At the DFT-HSE06 level, fluorine interstitial (F_i) in a-In-Ga-Zn-O with In:Ga:Zn = 10:1:1 (mean over 3 sites with 3 In around the defect's anion, Fermi level at the conduction band minimum, against ½F2) (remark: a learned potential made the glass; not checked against measurements) shows an E^f (q = -1) of -2.69 eV.